compound	symmetry	theory	B$_{0}$ [GPa]
cubic Sc$_{3}$Zn$_{3}$O	Fd$\bar{3}$m	r2SCAN meta-GGA	111